First-principles data

m-HfO$_2$, W$_{Hf}$-Sc$_{Hf}$ associate, charge 0, spin 1/2, about C1 symmetry, nucleus: Hf with 7 O at 2.04 to 2.23 Å, 3.42 Å from the atom with the most spin
functional: HSE06
remark: hardly checked against measurements for such a metal; the isotropic part lacks core polarization
A$_{iso}$(¹⁷⁷Hf): 24.8 MHz
axial part (A∥ − A$_{iso}$)/2 of the ¹⁷⁷Hf hyperfine tensor: 0.93 MHz

HfZrO4 [Pc], Ga on Hf's site next to Si on Hf's site, polar orthorhombic phase, Hf and Zr in alternate (001) planes, charge 0, spin 1/2, about C1 symmetry, nucleus: Hf with 7 O at 2.10 to 2.27 Å, 3.61 Å from the atom with the most spin
functional: DD-PBE0 on HSE06 geometries
remark: a lower, rearranged state exists; the isotropic part lacks core polarization
A$_{iso}$(¹⁷⁷Hf): -7.94 MHz
axial part (A∥ − A$_{iso}$)/2 of the ¹⁷⁷Hf hyperfine tensor: 0.36 MHz

zircon-type HfSiO$_4$, Ti$_{Hf}$-P$_{Si}$ associate, charge -1, spin 1, about Cs symmetry, nucleus: Hf with 8 O at 2.12 to 2.31 Å, 3.6 Å from the atom with the most spin
functional: PBEsol on HSE06 geometries
remark: hardly checked against measurements for such a metal; the isotropic part lacks core polarization
A$_{iso}$(¹⁷⁷Hf): 1.90 MHz
axial part (A∥ − A$_{iso}$)/2 of the ¹⁷⁷Hf hyperfine tensor: 0.16 MHz